Simulation summary

crystal	space group	case	method	result
Ti3InN	Cmmm	neutral nitrogen vacancy, 30-atom simulation cell	DFT-PBEsol	density of states within about 0.4 eV of the Fermi energy 0.762 states/eV per atom
Mg14CrGa	P-6m2	neutral chromium-on-magnesium antisite (next to 1 Cr, 1 Ga and 10 Mg), 32-atom simulation cell	HSE03	density of states within about 0.4 eV of the Fermi energy 0.335 states/eV per atom; DOS spin polarization near E_F -7.14 %; total magnetic moment per cell 12.99 μ_B; maximum atom-resolved spin moment 4.342 μ_B
Y2RuAgC	P4/mmm	N substituting for C, 1 in 6	r2SCAN+SOC	density of states within about 0.4 eV of the Fermi energy 0.410 states/eV per atom
Sn5Ge8Si	Imm2	phosphorus-on-germanium substitution (site 6 of 8), substitution level 1/16	DFT (LDA)	density of states within about 0.4 eV of the Fermi energy 0.134 states/eV per atom
TiMo2AlC2	P63/mmc	lead-on-molybdenum substitution, substitution level 1/16	hybrid DFT (HSE06)	density of states within about 0.4 eV of the Fermi energy 0.354 states/eV per atom
LaNiO3	R-3c	-	r2SCAN-L	density of states within about 0.4 eV of the Fermi energy 0.188 states/eV per atom; DOS spin polarization near E_F 25.37 %; maximum atom-resolved spin moment 0.881 μ_B
Hf3Ir2CuAl3	P31m	-	BEEF-vdW	density of states within about 0.4 eV of the Fermi energy 0.368 states/eV per atom
YRh3P	I4mm	neutral interstitial phosphorus, 25-atom simulation cell	GAM	density of states within about 0.4 eV of the Fermi energy 0.526 states/eV per atom
ZrTiPd2Cu2Al2	P-4m2	neutral titanium-on-zirconium antisite, 32-atom simulation cell	HSE03	density of states within about 0.4 eV of the Fermi energy 0.376 states/eV per atom
CaLa2Zn	P4/mmm	neutral nitrogen interstitial, 32-atom simulation cell	DFT (r2SCAN)	density of states within about 0.4 eV of the Fermi energy 1.014 states/eV per atom
TiCoNiZn	I-4m2	-	DFT-PBEsol	density of states within about 0.4 eV of the Fermi energy 0.550 states/eV per atom
ScMnFeCoC	Pmmm	-	HSE12	density of states within about 0.4 eV of the Fermi energy 0.202 states/eV per atom; DOS spin polarization near E_F -29.51 %; maximum atom-resolved spin moment 3.292 μ_B
Ti3TaGe2Si6	C222	neutral silicon vacancy (14-fold site), 24-atom simulation cell	r2SCAN+SOC	density of states within about 0.4 eV of the Fermi energy 0.416 states/eV per atom
Ti3Cu	Pm-3m	tantalum-on-titanium substitution, substitution level 1/24	DFT-PBEsol	density of states within about 0.4 eV of the Fermi energy 1.424 states/eV per atom
PtBi2Se	R-3m	tellurium-on-selenium substitution, substitution level 1/7	DFT (r2SCAN)	density of states within about 0.4 eV of the Fermi energy 0.470 states/eV per atom
BaMgAu2Al2	P-3m1	potassium-on-barium substitution, substitution level 1/9	MS-B86bl	density of states within about 0.4 eV of the Fermi energy 0.399 states/eV per atom
Mn3Fe2Ge3	P63/mcm	silicon-on-germanium substitution, substitution level 1/12	DFT-PBEsol	density of states within about 0.4 eV of the Fermi energy 0.784 states/eV per atom; DOS spin polarization near E_F -42.66 %; total magnetic moment per cell 46.58 μ_B; maximum atom-resolved spin moment 2.901 μ_B
LaRuGe	P4/nmm	-	HSE03	density of states within about 0.4 eV of the Fermi energy 0.608 states/eV per atom
La6CoZn2	P-62m	aluminum-on-zinc substitution, substitution level 1/6	BEEF-vdW	density of states within about 0.4 eV of the Fermi energy 1.299 states/eV per atom
Ba3Sc2TaO9	P-3m1	neutral interstitial tantalum, 30-atom simulation cell	MS-PBEl	density of states within about 0.4 eV of the Fermi energy 0.116 states/eV per atom
LaNiCu11	P-1	neutral hydrogen interstitial, 26-atom simulation cell	SG4	density of states within about 0.4 eV of the Fermi energy 0.373 states/eV per atom
MgTiPdIn	P4mm	-	optPBE-vdW	density of states within about 0.4 eV of the Fermi energy 0.829 states/eV per atom
SrNiCuGa	R3m	Zn substituting for Cu, 1 in 8	hybrid DFT (HSE06)	density of states within about 0.4 eV of the Fermi energy 0.425 states/eV per atom
1T-VS2	P-3m1	-	AM05	density of states within about 0.4 eV of the Fermi energy 0.650 states/eV per atom; DOS spin polarization near E_F 3.59 %; maximum atom-resolved spin moment 0.345 μ_B
Ba3Pt4Zn7	P-1	neutral interstitial zinc, 28-atom simulation cell	DFT (r2SCAN)	density of states within about 0.4 eV of the Fermi energy 0.406 states/eV per atom
Ti2W5C3N4	P3m1	O substituting for N (site 3 of 4), 8.33% O	r2SCAN+SOC	density of states within about 0.4 eV of the Fermi energy 0.356 states/eV per atom
Au3Ag7In2	P2/m	Zn substituting for In, 1 in 4	r2SCAN-L	density of states within about 0.4 eV of the Fermi energy 0.286 states/eV per atom
La2Cu2O5	Pbam	yttrium-on-lanthanum substitution, substitution level 1/8	DFT-PBEsol	density of states within about 0.4 eV of the Fermi energy 0.252 states/eV per atom
YRuPO	P4/nmm	neutral oxygen vacancy, 32-atom simulation cell	hybrid DFT (HSE06)	density of states within about 0.4 eV of the Fermi energy 0.174 states/eV per atom
Sc6Ga2N	Fm-3m	Hg substituting for Ga, 1 in 8	hybrid DFT (HSE06)	density of states within about 0.4 eV of the Fermi energy 0.672 states/eV per atom
TiPtTe4	P-3m1	-	r2SCAN+D3(BJ)	density of states within about 0.4 eV of the Fermi energy 0.470 states/eV per atom
Au3InGaSn	P21/m	neutral Sn vacancy, 24-atom cell	HSEsol	density of states within about 0.4 eV of the Fermi energy 0.296 states/eV per atom